{"compound": "TiIr3Al2", "space_group": "P-3m1", "method": "DFT (r2SCAN)", "average volume per atom [Å³/atom]": 14}
{"compound": "Ca₄SiP₄", "space_group": "P4̄3n", "method": "the Wannier-Mott model (on r²SCAN's masses and permittivity)", "Wannier-Mott exciton binding energy [eV]": 0.065, "Wannier-Mott exciton radius [Å]": 14.1}
{"compound": "Ti₃Re", "space_group": "Immm", "method": "DFT (r2SCAN)", "RMS Fermi velocity v_F,rms [10⁵ m/s]": 3.18, "unscreened plasma frequency along a [eV]": 4.64, "plasma frequency for light polarized along b [eV]": 3.32, "ħω_p,c [eV]": 3.52}
{"compound": "CuSc₅S₈", "space_group": "F4̄3m", "method": "DFT (r2SCAN)", "high-frequency dielectric constant ε_∞ (r2SCAN)": 7.31}
{"compound": "Cu₂InGaS₄", "space_group": "I4̄", "method": "DFT (r2SCAN)", "density ρ [g/cm^3]": 4.60, "signed distance to the hull of all other phases (positive above) [meV atom⁻¹]": 4, "cohesive energy per atom [eV/atom]": 3.77}
{"compound": "Dy₃Pd₂In₃", "space_group": "Cmcm", "method": "r²SCAN+rVV10", "K_0 [GPa]": 86}
{"compound": "Na₄GeO₄", "space_group": "P1̄", "method": "Boltzmann equation in r²SCAN", "r2SCAN BTE coherent share of κ_lat at room temperature [%]": 16.12, "highest-to-lowest directional ratio of lattice thermal conductivity κ_l at room temperature obtained by solving the BTE with r2SCAN force constants": 1.19, "lattice contribution to the thermal conductivity along the least conducting axis at room temperature, calculated by solving the BTE with the r²SCAN functional [W/m-K]": 3.14, "mean fractional phonon linewidth at room temperature from r²SCAN Boltzmann transport calculations [%]": 3.01, "lattice thermal conductivity (κ_xx + κ_yy + κ_zz)/3 at room temperature in r2SCAN [W/m-K]": 3.41}
{"compound": "MgMoO4·H2O", "space_group": "P-1", "method": "DFT (r2SCAN)", "modulus of rigidity (G) [GPa]": 32, "Young's modulus (Y) [GPa]": 79}
{"compound": "double perovskite Ba₂SmSbO₆", "method": "r²SCAN, harmonic", "highest zone-centre mode frequency from r²SCAN, neglecting LO–TO splitting [cm-1]": 764, "most negative vibrational frequency with the r2SCAN meta-GGA (0 if all frequencies are real) [cm-1]": -75, "r2SCAN frequency of the lowest optical mode at Γ (negative values denote imaginary frequencies) [cm-1]": -75, "maximum phonon frequency (r2SCAN) [cm-1]": 764, "r2SCAN frequency of the softest cell-doubling mode (imaginary shown as negative) [cm-1]": 15, "octahedral tilt mode frequency (r2SCAN, negative if imaginary) [cm-1]": -75.4}
{"compound": "AgCuZnGeTe₄", "space_group": "I4̄", "method": "DFT (r2SCAN)", "density ρ [g/cm^3]": 5.90, "signed distance to the hull of all other phases (positive above) [meV atom⁻¹]": 24, "cohesive energy per atom [eV/atom]": 2.86}
{"compound": "Sc5Si3", "space_group": "P63/mcm", "system": "(10-12) surface", "method": "DFT (r2SCAN)", "γ_surf [J/m2]": 1.4}
{"compound": "Zn₂TiO₄", "space_group": "P4₃22", "method": "r²SCAN+rVV10", "formation energy from the elements [eV/atom]": -2.4, "expt.": "formation enthalpy = -1649.8 kJ/mol (tetragonal, 298 K)"}